Simulation summary

| Formula | Case | Method | Remark | Stable charge state at the VBM of 4H-SiC [e] | q at E_F = E_CBM (4H-SiC) [e] |
|---|---|---|---|---|---|
| substitutional carbon defect (C_Si) near the SiO2-on-SiC interface (4H polytype, (11-20) plane) | 0.9 Å into the 4H-SiC from interface 1, at a site bonded to 3 C + 1 O | HISS | one site in one model; shallow levels aren't counted | 1 | -1 |